{"compound": "alpha-MoB2", "method": "MS0", "DOS within ~0.4 eV of EF [states/eV per atom]": 0.476}
{"compound": "MgYCu4", "space_group": "F-43m", "method": "WC", "DOS within ~0.4 eV of EF [states/eV per atom]": 0.463}
{"compound": "ScTaFe4", "space_group": "F-43m", "system": "Nb substituting for Ta, 1 in 4", "method": "MS-B86bl", "DOS within ~0.4 eV of EF [states/eV per atom]": 0.682, "DOS spin polarization near EF [%]": -3.48, "total spin magnetic moment of the cell [μ_B]": 26.83, "maximum local spin moment [μ_B]": 2.083}
{"compound": "Hf5Co2Pt", "space_group": "Fmmm", "system": "Ag(Pt) center, 1 in 4", "method": "HSE06 hybrid DFT", "DOS within ~0.4 eV of EF [states/eV per atom]": 0.618}
{"compound": "Ti3WAl2", "space_group": "P4/mmm", "system": "Cr(W) center, 1 in 4", "method": "DFT (PBEsol)", "DOS within ~0.4 eV of EF [states/eV per atom]": 0.725}
{"compound": "Nb3Rh", "space_group": "Pm-3n", "system": "Mo(Nb) center, 1 in 24", "method": "r2SCAN+SOC", "DOS within ~0.4 eV of EF [states/eV per atom]": 0.846}
{"compound": "Hf3NbC2Si2", "space_group": "P3m1", "system": "neutral Hf(Nb) center, 32-atom cell", "method": "rSCAN", "DOS within ~0.4 eV of EF [states/eV per atom]": 0.372}
{"compound": "BiSbAs2", "space_group": "R3m", "system": "Mg(Sb) center, 1 in 7", "method": "rVV10", "DOS within ~0.4 eV of EF [states/eV per atom]": 0.205}
{"compound": "2H-NbSe2", "space_group": "P6_3/mmc", "system": "Sb(Se) center, 1 in 36", "method": "rev-vdW-DF2", "remark": "doubtful: the cells may differ in a second way, such as a distortion that only some of them made, so their differences needn't come from the stated change", "DOS within ~0.4 eV of EF [states/eV per atom]": 0.717}
{"compound": "L12 Fe3Pt", "system": "Ta(Fe) center, 1 in 24", "method": "DFT (PBEsol)", "DOS within ~0.4 eV of EF [states/eV per atom]": 1.212, "DOS spin polarization near EF [%]": -24.50, "total spin magnetic moment of the cell [μ_B]": 58.83, "maximum local spin moment [μ_B]": 2.584}
{"compound": "In5NAs3Sb", "space_group": "R3m", "system": "Se substituting for Sb, 1 in 4", "method": "r2SCAN meta-GGA", "DOS within ~0.4 eV of EF [states/eV per atom]": 0.072}
{"compound": "La2Au4AgGe3", "space_group": "P-4m2", "system": "neutral Au vacancy (site 3 of 3), 30-atom cell", "method": "HSE06 hybrid DFT", "DOS within ~0.4 eV of EF [states/eV per atom]": 0.332}
{"compound": "TaCo", "space_group": "P6_3/mmc", "method": "optPBE-vdW", "DOS within ~0.4 eV of EF [states/eV per atom]": 1.181}
{"compound": "Hf2Si", "space_group": "I4/mcm", "system": "W(Hf) center, 1 in 16", "method": "r2SCAN+D3(BJ)+SOC", "DOS within ~0.4 eV of EF [states/eV per atom]": 0.395}
{"compound": "Sr2CuO3", "space_group": "Immm", "system": "Hf(Cu) center, 1 in 5", "method": "r2SCAN meta-GGA", "DOS within ~0.4 eV of EF [states/eV per atom]": 0.240}
{"compound": "Sc8C3Se4O", "space_group": "R-3m", "system": "S(Se) center (site 1 of 2), 1 in 8", "method": "v2-sregTM", "DOS within ~0.4 eV of EF [states/eV per atom]": 0.283}